At the r²SCAN level, Lu on Hf's site next to Nb on Hf's site in monoclinic HfO2 (space group P21/c) (charge 0, atom: Lu with 7 O at 2.13 to 2.31 Å, part of the defect) shows a net Bader charge on Lu in the ground state of 2.21 e.